Calculated properties

According to r²SCAN+rVV10, intermetallic Ni2CuZn4 [I4/mmm, #139] has a formation energy of -0.14 eV per atom.
According to HSE06, Fr2MnI2Cl4 [I4/mmm, #139] ((001) biaxial strain, ε = -1%) has a calculated band gap of 0.53 eV.
According to BEEF-vdW, ordered SnTe1.25Se0.75 [P3m1, #156] has a volume of 30.4 Å³ per atom.
According to r²SCAN, Ca2AgO6I [R3, #146] (uniaxial ε_[1-100] = +4.5%, ε⊥ = 0) has a static dielectric constant of 9.8.